{"formula": "BiKO2", "sg": "R-3m", "xc": "HSE06@PBE", "calculated band gap [eV]": 1.88}
{"formula": "NbTaLi2O6", "sg": "C2", "case": "uniaxial [010] strain of +3.6%", "xc": "HSE06@PBE", "calculated band gap [eV]": 5.72}